formula & space group & system & method & remark & energy of formation [eV] \\
\hline
trigonal ordered Cd0.25Zn0.75O & P3m1 & neutral Zn_Cd, 32-site supercell, all Δμ = 0 relative to the elemental phases & DFT-PBE & doubtful: it includes the strain energy of another functional's geometry & -1.40 \\
tetragonal BaMg4Si3 & P4/mmm & neutral V_Ba, 32-site supercell, all Δμ = 0 relative to the elemental phases & SevenNet-l3i5 (machine-learned potential) & - & 2.28 \\
monoclinic Ba2H6CoO6 & P21/c & neutral V_H (site 3 of 3), 30-site supercell, all Δμ = 0 relative to the elemental phases & DFT-r2SCAN & doubtful: it includes the strain energy of another functional's geometry & 1.06 \\
orthorhombic YScInN3 & Imm2 & neutral Sc_Y, 30-site supercell, all Δμ = 0 relative to the elemental phases & DFT-PBE & doubtful: it includes the strain energy of another functional's geometry & -0.58 \\
TaW2MoSe8 & Pmm2 & neutral W interstitial, 24-atom cell, from the pure elements & optB88-vdW & doubtful: it includes the strain energy of another functional's geometry & 3.15 \\
rhombohedral Al8C3N4 & R-3m & neutral Al_C (6-fold site), 45-site supercell, all Δμ = 0 relative to the elemental phases & DFT-PBE & doubtful: it includes the strain energy of another functional's geometry & 5.67 \\
rhombohedral Ti5AlSiC3 & R3m & neutral Al_Si, 40-site supercell, all Δμ = 0 relative to the elemental phases & PET-OMat-S (machine-learned potential) & - & 0.46 \\
InGaO3 & R32 & neutral Ga vacancy, 40-atom cell, from the pure elements & PET-OMat-S (machine-learned potential) & - & 8.73 \\
ZrO2 & Pca21 & neutral O vacancy (4-fold site), 24-atom cell, Zr-rich & optB88-vdW & doubtful: it includes the strain energy of another functional's geometry & 0.67 \\
monoclinic ordered W0.75Mo0.25Te2 & Pm & neutral V_Te (site 8 of 8), 24-site supercell, all Δμ = 0 relative to the elemental phases & PBE+D3(BJ) & - & 2.51 \\
rock-salt SnTe & Fm-3m & neutral V_Sn, supercell size: 32 atoms, chemical potential limit: Te-rich & DFT-PBE & doubtful & 0.40 \\
trigonal InGaSeTe & P3m1 & neutral V_Se (next to 3 Ga), 32-site supercell, all Δμ = 0 relative to the elemental phases & PBE+D3 & doubtful: it includes the strain energy of another functional's geometry & 2.75 \\
trigonal ordered In0.5Al0.5N & P3m1 & neutral V_N (next to 3 Al and 1 In), 36-site supercell, all Δμ = 0 relative to the elemental phases & DFT-PBE & doubtful: it includes the strain energy of another functional's geometry & 4.07 \\
monoclinic ordered Ge0.375Si0.625 & Pm & neutral Xe_i, supercell size: 32 atoms, chemical potential limit: Ge-rich & WC & doubtful: it includes the strain energy of another functional's geometry & 6.25 \\
tetragonal Mg4P2Se & P4/mmm & neutral P_Se, 28-site supercell, all Δμ = 0 relative to the elemental phases & DFT (LDA) & - & 1.83 \\
rhombohedral Zr3NbC4 & R-3m & neutral Nb_Zr (site 2 of 2), 32-site supercell, all Δμ = 0 relative to the elemental phases & DFT-PBEsol & - & 0.44 \\